Simulation summary

DFT (LDA) gives a sheet of Mo2Te2SeS (remark: doubtful: it includes the strain energy of another functional's geometry) an enthalpy of mixing from the two-dimensional end members Mo₂SeS₃ and Mo₂Te₃Se of the same structure type of 1.539 meV/atom. DFT (LDA) gives a sheet of Mo4Te5Se2S (remark: doubtful: it includes the strain energy of another functional's geometry) an enthalpy of mixing from the two-dimensional end members Mo₂SeS₃ and Mo₂Te₃Se of the same structure type of -1.145 meV/atom.